Relaxed structures from a DFT study of interstitial Cu at the Al core of the 90° Shockley partial in AlAs (F-43m)

They can include metastable forms and reference structures, such as a clean host or a free molecule. Learned potentials proposed many of the starting structures, and made any amorphous part.

The defect in the dipole's cell (Al288As288Cu, charge +2, net moment 1 μB), relaxed in r2SCAN:
577
Lattice="19.6482 -19.728 0.0167 22.0094 19.728 -0.0284 0 0 16.0645" pbc="T T T"
Al 18.003 -12.732 0.008
As 10.99 -10.272 0.02
As 17.977 -10.269 0.007
Al 20.298 -9.447 0.006
As 20.341 -6.985 0.008
As 27.229 -6.999 0.007
Al 22.66 -6.156 0.005
Al 29.539 -6.215 0.027
Al 8.609 -6.15 0.013
As 8.518 -3.686 0.012
As 22.794 -3.693 0.003
As 29.607 -3.748 0.021
Al 3.813 -2.873 0.001
Al 18.22 -2.871 0.001
Al 25.118 -2.862 -0.005
As 3.457 -0.419 0.014
Al 7.918 0.429 0.044
As 35.474 2.829 0.007
As 7.591 2.884 -0.004
As 21.197 2.877 -0.002
As 14.404 3.023 0.001
Al 23.529 3.716 -0.005
Al 16.701 3.767 0.009
As 30.652 6.114 0.038
As 16.753 6.203 0.014
As 23.636 6.173 0.001
Al 12.161 6.984 -0.008
Al 19.054 7.006 0.006
Al 25.966 6.986 0.005
Al 32.989 6.965 0.002
As 12.154 9.419 -0.001
As 19.067 9.455 0.009
As 25.999 9.45 0
Al 14.457 10.216 0.034
Al 21.368 10.282 -0.002
Al 28.326 10.269 0.01
As 21.324 12.742 -0.009
As 28.298 12.738 -0.009
Al 16.721 13.48 -0.001
Al 23.631 13.564 -0.014
Al 18.885 16.827 -0.026
Al 30.637 3.632 0.099
As 14.43 12.661 0.078
Al 31.924 -3.02 0.232
Al 14.08 0.619 0.234
As 32.481 -0.612 0.744
Al 11.762 0.558 1.298
As 34.783 -0.62 1.747
As 12.265 -3.593 1.861
As 28.852 -0.474 1.944
Al 24.377 0.43 1.936
As 10.937 2.935 1.933
As 16.977 -16.845 2.007
Al 19.286 -16.012 2.01
As 19.171 -13.556 2.012
As 26.051 -13.499 1.991
Al 14.478 -12.764 2.017
Al 21.479 -12.73 2.011
As 14.476 -10.281 2.012
As 21.449 -10.273 2.011
As 28.335 -10.27 2.005
Al 16.813 -9.45 2.016
Al 30.651 -9.52 2.017
Al 9.829 -9.415 2.032
Al 23.753 -9.441 2.012
As 30.644 -7.089 2.02
As 16.857 -6.979 2.02
As 23.788 -6.986 2.011
As 9.844 -6.918 2.018
Al 19.196 -6.16 2.016
Al 26.097 -6.18 2.01
Al 12.196 -6.086 1.951
As 5.027 -3.678 2.02
As 19.333 -3.696 2.02
As 26.197 -3.719 2.004
Al 35.152 -3.051 2.017
Al 21.675 -2.858 2.007
Al 28.504 -2.932 2.019
Al 7.348 -2.812 2.046
Al 14.717 -2.831 1.989
As 22.024 -0.408 1.988
Al 4.594 0.433 2.018
Al 17.587 0.414 2.034
Al 39.329 0.432 1.957
As 4.2 2.876 1.99
As 17.775 2.873 2.014
As 24.696 2.879 1.994
Al 34.198 3.583 2.019
Al 20.082 3.711 2.013
Al 27.063 3.681 2.003
Al 6.44 3.794 1.968
Al 13.253 3.775 2.009
As 27.142 6.15 2.009
As 34.15 6.08 2.001
As 13.282 6.209 2.019
As 20.181 6.167 2.013
Al 8.703 7.023 1.975
Al 15.599 6.981 2.023
Al 22.491 7.001 2.01
Al 29.487 6.957 2.049
As 15.607 9.424 2.037
As 29.515 9.444 2.019
As 22.522 9.462 2.008
Al 17.906 10.249 2.018
Al 24.84 10.286 2.006
As 17.868 12.703 2.017
As 24.809 12.752 1.997
Al 20.158 13.545 2.001
Al 27.129 13.582 2
As 20.041 16.005 1.984
Al 22.327 16.849 1.977
As 22.008 19.306 1.963
Al 32.935 -6.308 2.127
As 6.963 -0.36 2.127
As 15.314 -0.433 2.062
As 31.767 2.781 2.154
As 32.893 -3.872 2.268
Al 31.082 0.411 2.478
Cu 10.138 0.994 3.169
As 11.924 -0.494 3.737
Al 11.185 -2.846 3.942
As 38.124 -0.424 3.909
Al 27.704 0.416 3.9
Al 35.743 0.416 3.882
As 20.433 -16.85 4.019
Al 22.724 -16.011 4.022
As 15.678 -13.566 4.02
As 22.622 -13.559 4.021
Al 18.003 -12.739 4.02
Al 24.912 -12.722 4.02
As 10.993 -10.282 4.032
As 17.98 -10.276 4.02
As 24.88 -10.276 4.02
Al 20.3 -9.453 4.02
Al 27.183 -9.484 4.014
Al 13.318 -9.412 4.013
As 20.343 -6.992 4.02
As 27.185 -7.048 4.019
As 13.341 -6.919 3.994
Al 29.501 -6.337 4.027
Al 22.659 -6.159 4.018
Al 15.701 -6.132 4.027
Al 8.682 -6.036 4.027
As 29.493 -3.919 4.01
As 36.287 -3.774 4.047
As 15.81 -3.661 4.039
As 22.788 -3.7 4.014
As 8.708 -3.509 4.023
Al 3.791 -2.873 4.016
Al 18.197 -2.854 4.027
Al 25.106 -2.876 4.009
As 3.446 -0.418 4.001
As 25.401 -0.42 3.98
Al 1.12 0.426 3.989
Al 14.191 0.413 4.044
Al 20.933 0.425 4.032
As 28.214 2.839 4.034
As 14.338 2.871 3.996
As 21.214 2.877 4.017
As 35.454 2.858 4.006
As 7.489 3.097 4.024
Al 16.646 3.699 4.016
Al 23.544 3.713 4.007
Al 37.795 3.7 3.982
Al 9.81 3.802 3.991
As 9.85 6.242 3.978
As 16.724 6.151 4.027
As 23.651 6.176 4.013
Al 12.151 7.022 4.02
Al 19.032 6.977 4.019
Al 25.98 6.999 4.015
Al 32.991 6.954 4.016
As 19.055 9.431 4.021
As 12.149 9.454 4.023
As 26.023 9.472 4.011
Al 21.358 10.27 4.015
Al 28.353 10.311 4.019
As 21.317 12.73 4.008
As 28.359 12.802 4.003
Al 16.724 13.497 4.033
Al 23.622 13.556 4.002
As 23.5 16.016 3.987
Al 18.883 16.85 3.982
As 18.591 -0.412 4.088
As 30.648 6.107 4.081
Al 14.465 10.209 4.052
As 14.449 12.643 4.093
Al 7.967 0.708 4.155
Al 30.623 3.625 4.15
Al 31.704 -3.045 4.271
As 31.19 -0.626 4.804
Al 10.523 0.607 5.5
As 28.879 -0.619 5.781
As 34.812 -0.482 5.922
Al 39.301 0.422 5.93
As 16.956 -16.853 6.021
Al 19.273 -16.021 6.027
As 19.162 -13.563 6.031
Al 14.513 -12.725 6.029
Al 21.472 -12.737 6.032
As 14.492 -10.254 6.019
As 21.441 -10.28 6.032
As 28.336 -10.259 6.025
Al 23.745 -9.451 6.028
Al 30.649 -9.495 6.048
Al 9.829 -9.418 6.039
Al 16.826 -9.442 6.027
As 16.87 -6.978 6.024
As 23.773 -6.999 6.03
As 9.842 -6.921 6.033
Al 19.205 -6.161 6.028
Al 26.084 -6.21 6.03
Al 12.193 -6.091 6.027
As 26.159 -3.759 6.025
As 5.019 -3.691 6.015
As 19.342 -3.702 6.026
As 12.26 -3.599 6.032
Al 28.468 -3.039 6.008
Al 21.682 -2.863 6.026
Al 35.129 -2.946 6.037
Al 7.334 -2.817 6.011
As 6.825 -0.384 6.033
As 22.037 -0.416 6.038
Al 4.515 0.434 6.019
Al 24.357 0.441 6.01
As 4.195 2.885 6.024
As 17.752 2.866 6.029
As 24.68 2.889 6.024
As 10.979 2.973 5.965
Al 20.071 3.699 6.021
Al 27.034 3.704 6.02
Al 34.276 3.694 6.049
Al 13.28 3.75 6.007
As 13.293 6.192 6.011
As 20.175 6.16 6.026
As 27.132 6.167 6.029
As 34.197 6.158 6.023
Al 8.706 7.032 5.992
Al 15.601 6.98 6.037
Al 22.489 6.992 6.02
As 22.521 9.454 6.021
As 29.51 9.458 6.033
Al 17.912 10.24 6.03
Al 24.839 10.278 6.018
As 17.879 12.689 6.029
As 24.806 12.743 6.008
Al 20.161 13.552 6.014
Al 27.125 13.572 6.005
As 20.041 16.015 5.994
Al 22.327 16.856 5.992
As 22.007 19.315 5.962
As 26.049 -13.48 6.053
As 30.643 -7.06 6.056
Al 32.945 -6.298 6.113
Al 14.677 -2.807 6.066
Al 17.402 0.42 6.083
Al 6.433 3.816 6.064
Al 29.475 6.978 6.064
As 15.611 9.423 6.057
As 32.912 -3.859 6.198
As 15.013 -0.359 6.199
As 31.945 2.833 6.173
Al 32.599 0.455 6.487
As 10.185 -0.435 7.698
Al 10.844 -2.829 7.936
Al 27.946 0.42 7.917
Al 35.965 0.397 7.884
As 20.428 -16.854 8.038
Al 22.716 -16.013 8.046
As 15.678 -13.558 8.041
As 22.627 -13.555 8.042
Al 18.003 -12.732 8.041
As 17.977 -10.269 8.04
As 24.893 -10.236 8.044
Al 13.325 -9.437 8.034
Al 20.299 -9.447 8.04
Al 27.205 -9.445 8.034
As 13.369 -6.96 8.016
As 20.341 -6.985 8.041
As 27.229 -6.995 8.04
Al 15.72 -6.155 8.035
Al 22.66 -6.157 8.039
Al 8.609 -6.146 8.042
As 36.281 -3.797 8.024
As 8.519 -3.682 8.034
As 15.853 -3.695 8.035
As 22.795 -3.694 8.036
Al 3.815 -2.869 8.031
Al 18.216 -2.872 8.039
Al 25.119 -2.862 8.028
As 18.572 -0.427 8.049
As 25.563 -0.417 7.957
As 38.27 -0.435 7.969
Al 1.115 0.421 8.022
Al 7.917 0.448 8.036
Al 20.898 0.426 8.026
As 35.474 2.83 8.04
As 7.622 2.908 8.007
As 21.195 2.876 8.035
As 28.245 2.86 8.006
As 14.412 3.015 8.03
Al 23.527 3.715 8.03
Al 37.797 3.708 8.015
Al 9.871 3.809 7.974
Al 16.7 3.764 8.038
As 9.852 6.238 7.991
As 16.757 6.202 8.045
As 23.635 6.173 8.034
Al 12.164 7 8.018
Al 19.056 7.006 8.037
Al 25.966 6.986 8.038
Al 32.989 6.965 8.034
As 12.156 9.433 8.027
As 19.069 9.456 8.041
As 25.999 9.451 8.032
Al 21.37 10.284 8.029
Al 28.326 10.271 8.041
As 21.327 12.744 8.023
As 28.298 12.74 8.021
Al 16.723 13.484 8.031
Al 23.633 13.566 8.017
As 23.517 16.028 8.001
Al 18.887 16.829 8.007
Al 24.908 -12.679 8.05
As 10.99 -10.272 8.052
Al 29.54 -6.213 8.058
As 29.607 -3.747 8.053
As 3.47 -0.415 8.056
Al 30.637 3.632 8.131
As 30.652 6.114 8.07
Al 14.461 10.223 8.065
As 14.432 12.667 8.109
Al 31.924 -3.019 8.264
Al 13.986 0.619 8.28
As 32.481 -0.611 8.776
Al 11.645 0.644 9.353
As 34.783 -0.619 9.779
As 12.254 -3.573 9.903
As 10.978 2.954 9.95
As 16.975 -16.845 10.042
Al 19.284 -16.012 10.046
As 19.17 -13.556 10.046
As 26.065 -13.521 10.035
Al 21.477 -12.729 10.047
As 14.476 -10.283 10.046
As 21.449 -10.272 10.046
As 28.336 -10.267 10.038
Al 16.812 -9.451 10.049
Al 30.653 -9.517 10.048
As 23.789 -6.984 10.047
As 9.843 -6.917 10.047
Al 19.197 -6.162 10.05
Al 26.099 -6.181 10.045
Al 12.191 -6.071 9.99
As 5.027 -3.681 10.049
As 26.199 -3.72 10.037
Al 35.152 -3.05 10.05
Al 21.675 -2.859 10.04
Al 14.703 -2.829 10.023
As 28.855 -0.475 9.976
As 22.026 -0.409 10.024
Al 24.378 0.43 9.97
Al 39.33 0.432 9.991
As 4.228 2.875 10.029
As 17.762 2.869 10.049
As 24.695 2.879 10.028
Al 20.071 3.706 10.047
Al 27.063 3.681 10.036
Al 6.483 3.764 9.993
Al 13.246 3.821 10.005
As 27.141 6.15 10.041
As 34.149 6.08 10.033
As 13.299 6.247 10.043
As 20.177 6.164 10.046
Al 8.709 7.028 9.999
Al 22.488 6.999 10.043
As 22.521 9.46 10.04
Al 17.913 10.256 10.05
Al 24.838 10.284 10.039
As 17.871 12.709 10.049
As 24.808 12.75 10.029
Al 20.161 13.548 10.033
Al 27.128 13.578 10.031
As 20.043 16.007 10.016
Al 22.329 16.849 10.009
As 22.01 19.306 9.998
Al 14.477 -12.765 10.05
Al 9.829 -9.413 10.062
Al 23.752 -9.437 10.052
As 30.644 -7.086 10.052
As 16.858 -6.981 10.054
As 19.334 -3.699 10.055
Al 28.506 -2.933 10.052
Al 7.352 -2.834 10.074
As 7.009 -0.372 10.146
As 15.226 -0.423 10.119
Al 4.616 0.432 10.06
Al 17.522 0.413 10.082
Al 34.197 3.584 10.051
Al 15.612 6.998 10.052
Al 29.486 6.957 10.081
As 15.616 9.437 10.068
As 29.514 9.444 10.051
Al 32.936 -6.306 10.159
As 31.767 2.781 10.186
As 32.893 -3.871 10.301
Al 31.084 0.411 10.511
As 11.659 -0.373 11.694
As 38.122 -0.425 11.94
Al 27.707 0.416 11.931
Al 35.74 0.416 11.914
As 20.441 -16.851 12.05
Al 27.186 -9.489 12.05
Al 13.316 -9.41 12.045
As 13.34 -6.916 12.025
As 29.493 -3.921 12.044
As 22.789 -3.7 12.046
Al 3.793 -2.882 12.048
Al 25.108 -2.876 12.041
Al 11.161 -2.787 11.964
As 3.456 -0.426 12.031
As 25.406 -0.421 12.011
Al 1.126 0.425 12.02
As 14.308 2.875 12.006
As 21.208 2.876 12.05
As 35.452 2.857 12.038
As 7.6 3.025 12.034
Al 16.623 3.692 12.047
Al 23.54 3.711 12.039
Al 37.792 3.699 12.015
Al 9.894 3.816 11.97
As 9.861 6.246 12.002
As 23.647 6.174 12.045
Al 12.162 7.029 12.046
Al 25.978 6.997 12.047
Al 32.99 6.955 12.048
As 26.02 9.47 12.043
Al 21.356 10.267 12.048
As 21.316 12.728 12.041
As 28.355 12.796 12.035
Al 23.622 13.554 12.034
As 23.501 16.014 12.02
Al 18.883 16.849 12.014
Al 22.733 -16.012 12.051
As 15.676 -13.568 12.052
As 22.625 -13.561 12.053
Al 18 -12.739 12.052
Al 24.919 -12.731 12.052
As 10.991 -10.281 12.064
As 17.978 -10.277 12.052
As 24.883 -10.284 12.054
Al 20.299 -9.453 12.053
As 27.186 -7.052 12.054
As 20.344 -6.993 12.052
Al 29.502 -6.339 12.061
Al 22.659 -6.157 12.051
Al 15.701 -6.132 12.059
Al 8.678 -6.046 12.059
As 36.287 -3.774 12.08
As 15.805 -3.663 12.069
As 8.701 -3.525 12.054
Al 18.192 -2.858 12.059
As 18.577 -0.414 12.111
Al 14.026 0.418 12.073
Al 20.923 0.424 12.06
As 28.215 2.839 12.066
As 16.719 6.148 12.059
As 30.648 6.107 12.113
Al 19.027 6.974 12.052
As 19.054 9.429 12.053
As 12.151 9.459 12.056
Al 14.468 10.212 12.083
Al 28.351 10.306 12.051
As 14.45 12.645 12.126
Al 16.724 13.498 12.066
Al 7.939 0.63 12.196
Al 30.623 3.625 12.182
Al 31.704 -3.046 12.304
As 31.191 -0.627 12.837
Al 10.486 0.634 13.562
As 28.88 -0.619 13.813
As 14.492 -10.255 14.049
Al 12.188 -6.079 14.05
As 5.012 -3.703 14.05
As 12.247 -3.58 14.044
Al 28.469 -3.039 14.04
Al 7.333 -2.854 14.045
As 34.811 -0.484 13.955
Al 24.36 0.442 14.037
Al 39.298 0.421 13.959
As 4.218 2.881 14.043
As 10.964 2.977 13.993
Al 13.281 3.745 14.028
As 13.287 6.187 14.045
Al 8.714 7.014 14.026
As 24.802 12.738 14.041
Al 20.159 13.55 14.046
Al 27.122 13.561 14.039
As 20.04 16.013 14.026
Al 22.327 16.853 14.024
As 22.003 19.312 13.987
As 16.955 -16.854 14.051
Al 19.272 -16.021 14.054
As 19.161 -13.564 14.061
As 26.064 -13.521 14.069
Al 14.511 -12.726 14.061
Al 21.47 -12.737 14.061
As 21.44 -10.28 14.062
As 28.339 -10.274 14.059
Al 23.745 -9.45 14.056
Al 30.649 -9.502 14.084
Al 9.829 -9.418 14.072
Al 16.825 -9.443 14.059
As 30.642 -7.066 14.091
As 16.87 -6.98 14.054
As 23.773 -6.999 14.061
As 9.841 -6.922 14.067
Al 32.944 -6.301 14.146
Al 19.205 -6.162 14.059
Al 26.084 -6.211 14.062
As 26.159 -3.76 14.058
As 19.344 -3.704 14.055
Al 21.682 -2.863 14.056
Al 35.128 -2.948 14.069
Al 14.667 -2.811 14.093
As 6.832 -0.419 14.097
As 22.041 -0.417 14.058
Al 4.511 0.431 14.05
Al 17.384 0.421 14.095
As 17.738 2.867 14.058
As 24.681 2.889 14.054
Al 20.062 3.697 14.053
Al 27.034 3.704 14.052
Al 34.275 3.694 14.081
Al 6.478 3.766 14.068
As 20.17 6.158 14.059
As 27.132 6.166 14.061
As 34.196 6.158 14.055
Al 15.598 6.976 14.069
Al 22.486 6.99 14.053
Al 29.475 6.978 14.097
As 15.608 9.42 14.089
As 22.518 9.452 14.054
As 29.51 9.458 14.066
Al 17.91 10.237 14.062
Al 24.836 10.274 14.051
As 17.877 12.687 14.061
As 32.911 -3.861 14.232
As 14.981 -0.358 14.188
As 31.944 2.832 14.205
Al 32.598 0.454 14.52
As 10.199 -0.443 15.762
Al 27.945 0.421 15.948
Al 35.965 0.396 15.916
As 13.369 -6.959 16.037
Al 10.845 -2.844 15.968
As 18.586 -0.427 16.049
As 25.562 -0.416 15.987
As 38.269 -0.437 16
Al 1.105 0.42 16.046
Al 20.908 0.426 16.044
As 28.245 2.86 16.038
Al 37.797 3.708 16.046
Al 9.822 3.785 15.997
As 9.851 6.215 16.036
As 23.514 16.025 16.035
As 20.429 -16.854 16.061
Al 22.719 -16.013 16.064
As 15.678 -13.558 16.072
As 22.627 -13.556 16.066
Al 24.91 -12.687 16.06
As 24.894 -10.243 16.064
Al 27.206 -9.45 16.064
Al 13.325 -9.437 16.062
Al 15.72 -6.155 16.063
As 36.279 -3.8 16.057
As 15.854 -3.694 16.058
